According to r²SCAN, HfVP (hafnium vanadium phosphide) in Pnma, orthorhombic has an avg. Bader vol. (Hf) of 13.8 Å3, an avg. Bader vol. (V) of 11.7 Å3 and an avg. Bader vol. (P) of 19.0 Å3.